First-principles data

1. Lu2SiO5 (No. 14), Zr replacing Lu, site 4e at 0.36 0.14 0.01, in the growth that favours it most: r2SCAN with HSE06 band edges formation energy in the +1 charge state with the Fermi level at the valence band maximum -3.56 eV, formation energy in the 0 charge state with the Fermi level at the valence band maximum 1.51 eV, formation energy in the -1 charge state with the Fermi level at the valence band maximum 7.83 eV, formation energy in the -2 charge state with the Fermi level at the valence band maximum 14.31 eV
2. NdRh3Si2 (No. 74), (010) face, NdRh termination above Si: r²SCAN workfunction 3.8 eV
3. Si2(CN2)N2 (Aea2), Ru on C's site, in equilibrium with the phases into which the crystal would decompose: r2SCAN with HSE06 band edges formation energy for EF in the middle of the band gap 4.93 eV
4. L21 ScNi2Ga, (110) face, ScNi2Ga termination above ScNi2Ga: r²SCAN workfunction 3.9 eV